Calculated properties

When Co2MnAl (Fm-3m) is calculated with r2SCAN, the cell volume per atom is 11.3 Å³ per atom.
When MgSn$_2$As$_2$ (R-3m) is calculated with r2SCAN, the total magnetic moment per atom is 0.00 μB per atom.
We ran r2SCAN+rVV10 on PtO(SeO$_4$) (I-4) and found that its cell volume per atom is 12.1 Å³ per atom.
We ran r2SCAN on Na$_{15}$CaIn$_4$O$_9$F$_{11}$ (Pm) and found that its total magnetic moment per atom is 0.00 μB per atom.
When MgFeGa (I4/mmm) is calculated with r2SCAN, the cell volume per atom is 17.0 Å³ per atom.
We ran r2SCAN on AgGaSiO5 (P4/nmm) and found that its calculated density is 5.05 g/cm3, its ΔE vs. competing phases is 324 meV/atom, its crystal binding energy relative to isolated atoms is 4.60 eV/atom and its D(E$_F$) is 0.22 per eV per atom.
When MoNi$_4$P (Cmcm) is calculated with r2SCAN, the cell volume per atom is 11.3 Å³ per atom.
We ran PBEsol+DMFT at 600 K with a fixed double counting, paramagnetic on Nb3C2 (Fddd) and found that its DMFT bandgap E$_g$ in the PM phase is 0.0 eV, its mass renormalisation factor within DMFT is 1.08, its DMFT electronic specific heat coefficient per formula unit is 7.5 mJ/(mol K²), its largest unscreened (instantaneous) local moment along one axis within DMFT is 1.68 μB and its DMFT long-time local moment along one axis in the paramagnetic state, maximum over sites is 0.10 μB.